Relaxed structures from a DFT study of an Al vacancy near the interface of SiO2 on the polar faces of Al0.25Ga0.75N

They can include metastable forms and reference structures, such as a clean host or a free molecule. Learned potentials proposed many of the starting structures, and made any amorphous part.

A periodic cell (Al19Ga59H6N75O73Si33, charge +1), relaxed in r2SCAN:
265
Lattice="11.4786 0 0 -0.4415 11.4701 0 0.8757 -0.6175 24.9292" pbc="T T T"
N 2.296 8.828 0.437
N 8.491 7.164 0.483
N 4.622 11.057 0.575
N 9.399 4.146 0.684
N 6.239 4.886 0.745
N 3.29 5.711 0.717
N 0.157 6.437 0.698
N 5.423 7.924 0.671
N 1.03 3.383 0.838
N 10.747 9.554 0.831
N 7.782 10.315 0.837
N 1.878 0.41 0.857
N 10.371 1.123 0.927
N 7.222 1.896 0.867
N 4.13 2.688 0.948
Ga 8.029 5.398 1.25
Ga 10.289 7.704 1.219
Ga 4.096 9.291 1.196
Ga 6.79 0.074 1.341
Ga 3.742 0.838 1.3
Ga 11.153 4.689 1.326
Ga 1.914 7.027 1.26
Ga 7.219 8.505 1.295
Al 1.045 10.059 1.258
Ga 9.012 2.381 1.401
Ga 2.78 3.966 1.414
Al 5.017 6.17 1.364
Al 9.483 10.844 1.429
Al 0.591 1.646 1.452
Ga 5.906 3.163 1.496
N 8.033 5.443 3.247
N 10.271 7.718 3.201
N 4.117 9.223 3.194
N 1.091 9.982 3.176
N 6.775 0.083 3.297
N 3.723 0.848 3.282
N 0.624 1.634 3.321
N 11.168 4.675 3.274
N 5.007 6.22 3.265
N 1.964 7.013 3.26
N 7.164 8.479 3.253
N 9.444 10.787 3.307
N 8.972 2.396 3.351
N 5.904 3.202 3.414
N 2.8 3.99 3.35
Ga 10.785 9.492 3.85
Ga 1.948 0.312 3.866
Ga 10.323 1.114 3.924
Ga 4.113 2.651 3.937
Ga 1.027 3.426 3.935
Ga 9.392 4.204 3.916
Al 6.31 4.976 3.914
Al 3.255 5.752 3.9
Ga 0.167 6.476 3.877
Ga 8.519 7.218 3.885
Al 5.425 7.987 3.85
Al 2.388 8.768 3.866
Ga 7.661 10.268 3.908
Ga 4.572 11.012 3.907
Ga 7.205 1.868 3.96
N 2.483 8.987 5.726
N 1.935 0.337 5.824
N 6.333 4.969 5.822
N 3.387 5.614 5.768
N 11.409 6.357 5.78
N 5.426 8.028 5.775
N 10.772 9.503 5.811
N 10.316 1.097 5.868
N 7.186 1.837 5.903
N 4.112 2.635 5.887
N 0.991 3.42 5.88
N 9.412 4.184 5.874
N 8.505 7.243 5.853
N 7.629 10.308 5.875
N 4.621 11.03 5.882
Ga 9.434 10.767 6.45
Al 6.778 0.087 6.487
Ga 3.698 0.82 6.478
Ga 0.606 1.605 6.477
Ga 8.973 2.371 6.459
Ga 5.893 3.183 6.487
Ga 2.763 3.956 6.463
Al 11.168 4.651 6.462
Ga 8.087 5.46 6.519
Ga 5.016 6.266 6.516
Ga 10.307 7.744 6.462
Ga 7.174 8.516 6.501
Al 4.165 9.266 6.456
Ga 1.051 10.001 6.457
N 6.765 0.097 8.387
N 3.673 0.864 8.439
N 0.648 1.558 8.425
N 8.976 2.362 8.381
N 5.865 3.217 8.448
N 2.81 3.883 8.396
N 11.176 4.63 8.352
N 10.271 7.766 8.423
N 4.19 9.222 8.368
N 1.058 10.082 8.424
N 9.444 10.751 8.396
N 8.042 5.434 8.477
N 5.076 6.241 8.509
N 7.131 8.478 8.469
N 1.911 6.916 8.794
Al 4.122 2.648 8.945
Ga 0.072 6.423 8.925
Ga 2.394 8.779 8.915
Ga 10.308 1.085 8.988
Ga 7.206 1.896 9.031
Ga 1.038 3.365 9.038
Ga 9.404 4.139 9.027
Ga 3.319 5.625 9.033
Ga 7.662 10.276 9.016
Ga 4.568 11.033 9.04
Al 1.96 0.353 9.061
Al 6.327 4.938 9.142
Ga 8.501 7.235 9.107
Ga 10.783 9.53 9.095
Al 5.423 8.003 9.169
N 4.085 2.719 10.79
N 10.303 1.108 10.892
N 9.431 4.087 10.938
N 11.585 6.48 10.918
Al 1.892 6.962 10.928
N 2.378 8.737 10.87
N 7.697 10.287 10.933
N 1.992 0.386 11.009
N 7.258 1.911 10.981
N 0.996 3.298 10.992
N 3.229 5.69 11.049
N 4.543 11.023 11.029
N 6.32 4.925 11.104
N 8.521 7.242 11.051
N 10.831 9.573 11.113
N 5.343 8.076 11.16
Ga 6.797 0.111 11.534
Ga 3.806 0.991 11.523
Ga 11.191 4.642 11.529
Al 0.553 1.522 11.573
Al 9.019 2.355 11.572
Ga 5.826 3.076 11.589
Ga 2.753 3.893 11.636
Ga 1.197 10.052 11.624
Ga 9.429 10.828 11.573
Ga 8.158 5.4 11.661
Ga 10.308 7.741 11.725
Ga 7.209 8.543 11.703
Al 3.947 9.341 11.682
Ga 4.981 6.215 11.822
O 5.082 1.977 13.035
O 2.668 9.784 13.126
O 11.724 0.95 13.194
H 2.741 3.783 13.178
O 6.961 -0.053 13.303
O 9.325 2.139 13.264
O 11.417 5.106 13.266
H 10.464 7.843 13.268
O 8.73 5.268 13.366
O 7.54 8.919 13.467
O 5.008 6.04 13.644
O 9.099 11.039 13.749
Si 10.309 1.085 13.977
Si 7.508 10.413 14.059
Si 10.104 5.238 14.195
Si 5.222 2.285 14.645
O 3.297 7.722 14.616
Si 3.012 9.3 14.695
O 6.4 3.427 14.757
O 4.402 10.074 14.901
Si 4.144 6.376 14.967
O 3.74 2.742 15.116
O 10.188 4.013 15.232
O 2.993 5.246 15.224
O 10.122 6.569 15.156
O 10.641 1.466 15.509
O 5.622 1.038 15.576
O 6.924 10.485 15.576
O 1.174 3.241 15.697
Si 2.705 3.765 15.824
O 1.901 9.563 15.834
O 7.778 5.603 15.863
Si 5.377 10.933 15.866
Si 11.091 2.955 16.032
Si 7.139 4.09 16.055
O 5.04 6.598 16.338
Si 8.962 6.686 16.278
O 8.656 8.283 16.501
O 10.932 9.674 16.646
O 8.157 3.027 16.724
O 5.941 4.291 17.131
Si 0.976 9.408 17.176
O 4.875 10.575 17.349
O 3.019 3.803 17.384
Si 9.484 9.408 17.35
O 10.635 3.074 17.589
O 8.62 10.757 17.625
Si 5.596 5.782 17.665
O 9.482 6.188 17.728
O 1.075 7.944 17.91
Si 9.072 2.977 18.077
O 1.443 10.547 18.251
O 6.935 6.305 18.468
O 4.406 5.647 18.739
Si 3.144 4.624 18.751
O 9.881 8.917 18.847
Si 5.368 -0.444 18.904
O 8.88 1.599 18.872
Si 8.44 5.796 18.913
Si 8.473 0.047 18.958
O 1.835 5.552 18.954
O 4.482 0.905 19.107
O 8.578 4.182 19.056
O 6.898 -0.056 19.155
Si 1.386 7.073 19.271
Si 1.685 -0.362 19.776
O 3.389 3.445 19.813
O 4.45 9.743 19.792
O 2.098 1.189 19.976
O 2.61 7.821 20.014
Si 3.582 1.865 20.076
Si 9.954 9.846 20.188
O 11.187 10.88 20.188
O 8.911 6.51 20.276
O 11.582 6.889 20.265
O 8.653 10.786 20.266
Si 3.271 9.117 20.719
O 2.146 10.275 20.826
Si 10.194 7.129 21.052
O 10.051 8.721 21.324
O 4.346 1.899 21.497
O 5.808 -0.252 22.068
O 3.649 8.669 22.242
Si 5.251 1.158 22.583
O 10.11 6.452 22.556
O 6.153 8.63 23.143
O 5.348 4.165 23.238
O 1.557 7.304 23.228
O 11.485 4.263 23.284
O 2.753 4.691 23.337
O 6.449 1.931 23.367
O 10.193 1.903 23.384
O 8.786 4.101 23.378
O 7.401 6.241 23.383
O 1.551 0.875 23.488
O 4.686 6.595 23.525
Si 2.698 8.374 23.541
Ga 6.023 10.367 23.513
O 8.208 -0.569 23.561
O 8.735 8.317 23.566
O 10.343 10.339 23.613
O 4.137 0.635 23.72
Ga 7.026 3.716 23.721
Ga 1.191 5.565 23.667
Si 8.959 6.73 23.667
O 1.996 9.854 23.676
Si 10.211 3.45 23.793
Si 4.202 5.066 23.842
Si 6.154 7.228 23.821
Ga 11.285 0.583 23.869
Si 2.718 -0.062 24.024
Si 8.869 9.847 23.991
H 1.934 2.751 24.742
H 11.562 9.031 24.739
H 8.063 1.253 24.77
H 5.101 2.115 24.863

A periodic cell (Al19Ga59H6N75O73Si33, charge -1, net moment 2 μB), relaxed in r2SCAN:
265
Lattice="11.4786 0 0 -0.4415 11.4701 0 0.8757 -0.6175 24.9292" pbc="T T T"
N 2.277 8.839 0.419
N 8.474 7.176 0.475
N 4.603 11.06 0.561
N 9.38 4.153 0.657
N 6.226 4.891 0.723
N 3.277 5.716 0.694
N 0.138 6.445 0.676
N 5.409 7.93 0.653
N 1.856 0.415 0.84
N 7.204 1.901 0.848
N 1.014 3.389 0.816
N 10.731 9.567 0.807
N 7.765 10.323 0.815
N 10.354 1.133 0.906
N 4.115 2.693 0.935
Ga 8.013 5.405 1.242
Ga 1.9 7.033 1.243
Ga 10.271 7.717 1.206
Ga 4.078 9.295 1.197
Ga 6.771 0.082 1.336
Ga 3.722 0.844 1.298
Ga 11.134 4.693 1.308
Ga 7.199 8.516 1.292
Al 1.027 10.066 1.26
Al 0.574 1.654 1.443
Ga 8.991 2.39 1.389
Ga 2.765 3.971 1.401
Al 5.005 6.175 1.35
Al 9.464 10.855 1.417
Ga 5.89 3.169 1.488
N 11.148 4.686 3.247
N 8.014 5.451 3.225
N 4.991 6.225 3.243
N 1.948 7.02 3.229
N 10.248 7.73 3.174
N 7.14 8.489 3.235
N 4.095 9.225 3.176
N 1.071 9.988 3.16
N 6.753 0.091 3.28
N 3.704 0.853 3.266
N 0.606 1.648 3.302
N 8.951 2.407 3.328
N 2.783 4 3.329
N 9.421 10.8 3.286
N 5.886 3.211 3.396
Ga 0.151 6.491 3.819
Al 5.402 7.993 3.846
Ga 10.763 9.506 3.841
Ga 1.927 0.321 3.87
Ga 10.303 1.127 3.913
Ga 4.096 2.655 3.933
Ga 1.01 3.44 3.928
Ga 9.374 4.212 3.908
Al 6.295 4.982 3.912
Al 3.237 5.764 3.864
Ga 8.495 7.227 3.875
Al 2.363 8.773 3.883
Ga 7.639 10.278 3.902
Ga 4.549 11.013 3.909
Ga 7.186 1.875 3.955
N 3.396 5.596 5.735
N 11.361 6.374 5.734
N 2.444 8.936 5.714
N 1.907 0.36 5.809
N 10.294 1.12 5.845
N 6.319 4.973 5.805
N 8.481 7.253 5.826
N 5.403 8.032 5.756
N 10.748 9.523 5.785
N 7.171 1.845 5.888
N 4.097 2.64 5.87
N 0.974 3.445 5.858
N 9.41 4.201 5.853
N 7.606 10.317 5.855
N 4.607 11.026 5.867
Al 4.113 9.258 6.426
Ga 1.056 10.004 6.421
Ga 9.413 10.788 6.432
Al 6.752 0.095 6.474
Ga 3.681 0.824 6.46
Ga 0.592 1.621 6.459
Ga 8.952 2.391 6.452
Ga 5.874 3.191 6.484
Ga 2.748 3.937 6.471
Al 11.147 4.643 6.467
Ga 8.067 5.466 6.513
Ga 5.022 6.274 6.521
Ga 10.252 7.781 6.453
Ga 7.146 8.519 6.489
N 11.157 4.643 8.331
N 4.175 9.224 8.341
N 6.744 0.107 8.368
N 3.655 0.87 8.421
N 0.622 1.581 8.399
N 8.955 2.381 8.369
N 5.848 3.222 8.44
N 2.798 3.883 8.388
N 10.241 7.766 8.382
N 1.035 10.086 8.391
N 9.412 10.77 8.366
N 8.025 5.436 8.463
N 5.068 6.239 8.496
N 7.113 8.479 8.452
N 1.913 6.917 8.816
Al 4.106 2.654 8.947
Ga 0.06 6.443 8.939
Ga 2.373 8.758 8.869
Al 1.926 0.361 9.001
Ga 10.288 1.1 8.968
Ga 7.189 1.901 9.026
Ga 1.018 3.39 9.045
Ga 9.395 4.157 9.033
Ga 3.303 5.63 9.045
Ga 10.747 9.527 9.039
Ga 7.636 10.279 8.996
Ga 4.547 11.022 9.015
Al 6.315 4.943 9.146
Ga 8.488 7.236 9.108
Al 5.4 8.005 9.157
N 4.074 2.704 10.79
Al 1.865 6.954 10.82
N 10.281 1.119 10.873
N 9.415 4.097 10.941
N 11.548 6.484 10.884
N 2.352 8.758 10.853
N 7.664 10.287 10.912
N 1.943 0.391 10.953
N 7.245 1.907 10.971
N 0.978 3.319 10.979
N 8.501 7.234 11.045
N 10.77 9.565 11.033
N 4.521 11.015 11.005
N 6.307 4.922 11.105
N 3.218 5.684 11.053
N 5.324 8.074 11.142
Ga 3.757 0.963 11.426
Ga 1.109 10.041 11.431
Ga 6.768 0.112 11.524
Al 0.532 1.557 11.543
Ga 11.188 4.691 11.533
Ga 9.404 10.828 11.518
Al 9.004 2.367 11.56
Ga 5.81 3.076 11.595
Ga 2.736 3.897 11.686
Ga 8.146 5.402 11.681
Ga 7.191 8.53 11.682
Al 3.92 9.329 11.697
Ga 4.943 6.208 11.816
Ga 10.309 7.72 11.752
O 5.154 2.031 13.07
O 11.724 0.994 13.17
H 2.761 3.658 13.194
O 2.876 9.69 13.187
O 6.942 -0.089 13.293
O 9.298 2.136 13.257
O 11.388 5.073 13.29
H 10.444 7.901 13.266
O 8.695 5.261 13.403
O 7.543 8.907 13.448
O 5.031 6.084 13.652
O 9.111 11.041 13.696
Si 10.307 1.092 13.945
Si 7.533 10.404 14.022
Si 10.089 5.216 14.208
Si 5.271 2.275 14.676
O 3.316 7.673 14.828
Si 3.109 9.258 14.757
O 6.427 3.431 14.852
Si 4.204 6.335 15.01
O 4.496 9.993 15.077
O 3.784 2.663 15.197
O 10.125 6.535 15.196
O 10.165 3.992 15.267
O 3.076 5.183 15.254
O 10.644 1.449 15.488
O 5.7 1.016 15.586
O 7.036 10.5 15.568
O 1.194 3.217 15.69
Si 2.737 3.714 15.834
O 1.919 9.588 15.827
Si 5.495 10.928 15.914
Si 11.105 2.936 16.014
O 7.816 5.553 15.977
Si 7.184 4.039 16.151
Si 9.003 6.653 16.332
O 5.141 6.511 16.368
O 8.676 8.25 16.57
O 10.932 9.69 16.683
O 8.196 2.956 16.806
Si 0.997 9.424 17.16
O 6.01 4.22 17.263
O 3.013 3.77 17.41
Si 9.492 9.393 17.398
O 5.091 10.619 17.438
O 10.698 3.03 17.595
Si 5.659 5.733 17.719
O 8.6 10.72 17.719
O 9.541 6.181 17.79
O 1.091 7.964 17.917
Si 9.154 2.941 18.125
O 1.473 10.561 18.24
O 6.982 6.263 18.552
Si 3.165 4.622 18.75
O 4.433 5.637 18.76
O 1.868 5.568 18.942
O 9.922 8.904 18.889
Si 5.455 -0.409 18.981
O 8.999 1.575 18.956
Si 8.5 5.769 18.963
Si 8.523 0.044 19.06
O 4.516 0.912 19.133
O 8.671 4.156 19.104
O 6.954 0.027 19.34
Si 1.421 7.087 19.266
Si 1.724 -0.349 19.761
O 3.405 3.46 19.835
O 4.508 9.751 19.818
O 2.12 1.205 19.962
O 2.645 7.843 20.002
Si 3.603 1.88 20.083
Si 10.017 9.832 20.226
O 11.233 10.884 20.192
O 8.964 6.496 20.326
O 11.636 6.87 20.285
O 8.711 10.755 20.351
Si 3.309 9.13 20.721
O 2.194 10.299 20.811
Si 10.256 7.117 21.083
O 10.151 8.709 21.358
O 4.351 1.915 21.509
O 5.769 -0.26 22.079
O 3.654 8.67 22.247
Si 5.246 1.159 22.594
O 10.147 6.454 22.594
O 6.16 8.631 23.122
O 5.338 4.167 23.218
O 1.548 7.313 23.207
O 8.772 4.099 23.345
O 11.484 4.253 23.263
O 2.745 4.71 23.31
O 6.452 1.927 23.365
O 10.182 1.91 23.352
O 7.405 6.253 23.367
O 8.189 -0.564 23.54
O 1.535 0.88 23.462
O 4.687 6.597 23.505
O 8.739 8.33 23.535
Si 2.684 8.386 23.536
Ga 6.004 10.363 23.515
O 1.985 9.868 23.642
O 10.323 10.357 23.587
O 4.115 0.66 23.722
Ga 7.014 3.713 23.713
Ga 1.176 5.573 23.654
Si 8.959 6.745 23.667
Si 10.197 3.454 23.771
Si 4.196 5.072 23.823
Si 6.152 7.232 23.808
Ga 11.271 0.595 23.859
Si 2.701 -0.052 24.012
Si 8.853 9.859 23.974
H 1.919 2.754 24.72
H 11.548 9.046 24.716
H 8.037 1.257 24.752
H 5.087 2.118 24.852

A periodic cell (Al19Ga59H6N75O73Si33, net moment 3 μB), relaxed in r2SCAN:
265
Lattice="11.4786 0 0 -0.4415 11.4701 0 0.8757 -0.6175 24.9292" pbc="T T T"
N 2.293 8.835 0.431
N 8.487 7.17 0.478
N 4.62 11.062 0.566
N 9.395 4.15 0.671
N 6.238 4.889 0.734
N 3.288 5.717 0.712
N 0.153 6.444 0.694
N 5.421 7.929 0.665
N 1.874 0.42 0.848
N 1.028 3.389 0.827
N 10.744 9.564 0.819
N 7.78 10.322 0.828
N 10.369 1.13 0.913
N 7.219 1.901 0.856
N 4.131 2.693 0.938
Ga 8.027 5.402 1.246
Ga 1.913 7.031 1.245
Ga 10.282 7.714 1.21
Ga 4.096 9.299 1.189
Al 1.04 10.071 1.249
Ga 6.788 0.082 1.335
Ga 3.74 0.845 1.294
Ga 11.147 4.691 1.317
Ga 7.215 8.513 1.294
Al 0.587 1.654 1.445
Ga 9.008 2.387 1.394
Ga 2.78 3.967 1.407
Al 5.019 6.173 1.358
Al 9.479 10.854 1.424
Ga 5.906 3.168 1.491
N 8.033 5.449 3.235
N 10.265 7.728 3.187
N 7.157 8.486 3.244
N 4.113 9.228 3.187
N 1.088 9.992 3.164
N 6.773 0.089 3.287
N 3.723 0.853 3.271
N 0.622 1.646 3.308
N 8.97 2.403 3.338
N 2.801 3.997 3.34
N 11.166 4.684 3.26
N 5.007 6.224 3.257
N 1.964 7.02 3.258
N 9.44 10.797 3.297
N 5.904 3.208 3.404
Ga 0.158 6.485 3.83
Al 2.381 8.779 3.826
Ga 10.778 9.503 3.845
Ga 1.945 0.329 3.862
Ga 10.321 1.124 3.922
Ga 4.116 2.654 3.937
Ga 1.027 3.436 3.934
Ga 9.389 4.207 3.914
Al 6.315 4.978 3.915
Al 3.257 5.755 3.871
Ga 8.511 7.224 3.882
Al 5.422 7.99 3.851
Ga 7.659 10.275 3.907
Ga 4.573 11.022 3.903
Ga 7.206 1.874 3.959
N 2.477 9.017 5.711
N 1.935 0.351 5.811
N 6.339 4.969 5.812
N 3.414 5.593 5.752
N 11.382 6.37 5.755
N 8.504 7.248 5.839
N 5.42 8.027 5.768
N 10.769 9.517 5.796
N 10.318 1.111 5.858
N 7.189 1.839 5.896
N 4.117 2.635 5.878
N 0.994 3.435 5.868
N 9.429 4.194 5.864
N 7.624 10.312 5.867
N 4.617 11.021 5.872
Al 6.775 0.094 6.486
Ga 3.702 0.829 6.478
Ga 0.611 1.617 6.477
Ga 8.973 2.383 6.461
Ga 5.897 3.186 6.49
Ga 2.768 3.926 6.478
Al 11.166 4.634 6.476
Ga 8.089 5.46 6.521
Ga 5.051 6.264 6.532
Ga 10.269 7.778 6.474
Ga 7.176 8.514 6.502
Al 4.194 9.271 6.467
Ga 1.025 10.05 6.466
Ga 9.428 10.785 6.45
N 11.181 4.638 8.342
N 6.767 0.103 8.381
N 3.677 0.869 8.433
N 0.653 1.57 8.418
N 8.979 2.373 8.378
N 5.87 3.221 8.445
N 2.816 3.883 8.394
N 10.269 7.774 8.405
N 4.2 9.228 8.361
N 1.061 10.094 8.412
N 9.445 10.761 8.386
N 8.047 5.437 8.472
N 5.089 6.241 8.504
N 7.136 8.479 8.465
N 1.931 6.927 8.731
Ga 0.079 6.438 8.937
Ga 2.395 8.777 8.897
Ga 10.314 1.094 8.986
Ga 7.212 1.902 9.035
Al 4.127 2.654 8.954
Ga 9.416 4.15 9.038
Ga 3.323 5.63 9.038
Ga 7.665 10.279 9.014
Ga 4.571 11.037 9.043
Al 1.961 0.363 9.059
Ga 1.038 3.38 9.059
Ga 8.512 7.236 9.12
Ga 10.783 9.532 9.094
Al 6.337 4.941 9.15
Al 5.428 8.004 9.172
N 4.094 2.717 10.788
N 2.381 8.739 10.847
N 10.308 1.114 10.889
N 9.437 4.095 10.944
N 11.593 6.48 10.882
Al 1.893 6.955 10.873
N 7.701 10.286 10.93
N 1.993 0.389 11.005
N 7.263 1.91 10.982
N 0.999 3.308 10.995
N 3.235 5.692 11.033
N 4.545 11.022 11.028
N 6.325 4.925 11.107
N 8.534 7.239 11.056
N 10.834 9.573 11.087
N 5.347 8.076 11.154
Ga 6.802 0.11 11.535
Ga 3.807 0.995 11.518
Ga 11.208 4.677 11.539
Al 0.559 1.539 11.575
Al 9.027 2.363 11.572
Ga 5.826 3.078 11.591
Ga 1.191 10.043 11.589
Ga 9.442 10.824 11.553
Ga 2.757 3.898 11.674
Ga 8.167 5.402 11.677
Ga 7.22 8.533 11.699
Al 3.944 9.334 11.675
Ga 4.967 6.207 11.819
Ga 10.342 7.728 11.762
O 5.088 1.978 13.046
O 2.692 9.755 13.128
O 11.723 0.952 13.191
H 2.792 3.73 13.19
O 6.959 -0.061 13.305
O 9.315 2.124 13.265
O 11.39 5.097 13.286
H 10.498 7.871 13.279
O 8.695 5.25 13.395
O 7.528 8.911 13.467
O 5.007 6.049 13.647
O 9.101 11.028 13.748
Si 10.306 1.076 13.973
Si 7.513 10.405 14.052
Si 10.085 5.222 14.206
Si 5.219 2.274 14.657
O 3.292 7.708 14.669
Si 3.018 9.287 14.699
O 6.393 3.418 14.784
O 4.407 10.059 14.924
Si 4.152 6.363 14.978
O 3.742 2.709 15.156
O 10.106 6.542 15.186
O 10.148 3.993 15.25
O 3.013 5.228 15.252
O 10.637 1.451 15.509
O 5.636 1.025 15.582
O 6.939 10.475 15.575
O 1.161 3.238 15.691
Si 2.698 3.746 15.826
O 1.893 9.569 15.83
O 7.765 5.581 15.914
Si 5.393 10.922 15.867
Si 11.076 2.947 16.025
Si 7.132 4.067 16.084
O 5.06 6.58 16.348
Si 8.96 6.663 16.301
O 8.644 8.261 16.531
O 10.919 9.668 16.654
O 8.141 2.996 16.76
O 5.933 4.263 17.165
Si 0.969 9.405 17.167
O 2.986 3.777 17.396
Si 9.475 9.393 17.361
O 4.906 10.57 17.36
O 10.636 3.051 17.594
O 8.608 10.74 17.648
Si 5.596 5.763 17.677
O 9.479 6.179 17.76
O 1.072 7.943 17.909
Si 9.08 2.96 18.093
O 1.434 10.543 18.248
O 6.925 6.278 18.506
Si 3.131 4.614 18.747
O 4.39 5.64 18.737
Si 5.375 -0.445 18.909
O 8.898 1.584 18.901
Si 8.436 5.777 18.935
O 9.886 8.91 18.859
Si 8.474 0.038 18.979
O 1.825 5.546 18.957
O 4.479 0.9 19.106
O 8.59 4.164 19.08
O 6.898 -0.048 19.188
Si 1.382 7.07 19.267
Si 1.683 -0.365 19.771
O 3.382 3.444 19.821
O 4.45 9.738 19.791
O 2.097 1.185 19.976
O 2.606 7.817 20.012
Si 3.581 1.863 20.074
Si 9.958 9.839 20.196
O 11.186 10.88 20.194
O 8.907 6.498 20.3
O 11.582 6.883 20.268
O 8.652 10.769 20.286
Si 3.269 9.113 20.713
O 2.144 10.271 20.821
Si 10.197 7.123 21.058
O 10.063 8.715 21.333
O 4.349 1.9 21.492
O 5.79 -0.259 22.066
O 3.646 8.663 22.236
Si 5.254 1.157 22.578
O 10.119 6.454 22.567
O 6.153 8.633 23.137
O 5.344 4.168 23.234
O 1.55 7.313 23.227
O 11.485 4.265 23.276
O 2.75 4.704 23.332
O 6.456 1.928 23.358
O 10.194 1.909 23.367
O 8.781 4.101 23.364
O 7.402 6.247 23.377
O 1.548 0.878 23.473
O 4.685 6.6 23.521
Si 2.695 8.38 23.536
Ga 6.021 10.371 23.504
O 8.206 -0.566 23.551
O 8.734 8.323 23.559
O 10.339 10.345 23.6
O 4.133 0.651 23.718
Ga 7.021 3.71 23.714
Ga 1.185 5.572 23.662
Si 8.958 6.736 23.666
O 2 9.862 23.668
Si 10.207 3.454 23.782
Si 4.202 5.071 23.836
Si 6.154 7.232 23.816
Ga 11.282 0.589 23.86
Si 2.718 -0.052 24.016
Si 8.867 9.853 23.983
H 1.933 2.757 24.73
H 11.556 9.042 24.728
H 8.056 1.258 24.759
H 5.103 2.119 24.854
